Calculated properties

At the HSE06 on r2SCAN geometries level, an O atom (bonded to 1 Ga and 3 Zn; to 1 In and 3 Zn without the defect; 1.70 Å from the defect) at an O vacancy (charge 0; the missing O was bonded to 1 In, 1 Ga and 2 Zn; nearest metals Zn at 1.7 Å, In at 1.7 Å, Ga at 2.0 Å, Zn at 2.4 Å and Zn at 3.5 Å) in amorphous In-Ga-Zn-O (In:Ga:Zn = 2:1:3) (remark: such values missed their lab check; a learned potential made the glass; it may ionize in a larger cell; includes a lasting rearrangement of the glass) shows a C_Q(¹⁷O) of -1.49 MHz.

At the LAK on r2SCAN geometries level, an O atom (bonded to 4 In; 3.12 Å from the defect) at an O vacancy holding two H (charge 0; as two H on metals; the missing O was bonded to 4 In; nearest metals In at 2.1 Å, In at 2.4 Å, In at 2.7 Å, In at 2.8 Å and In at 3.5 Å) in a-In₂O₃ (remark: such values missed their lab check; a learned potential made the glass; includes a lasting rearrangement of the glass) shows a C_Q(¹⁷O) of 1.92 MHz.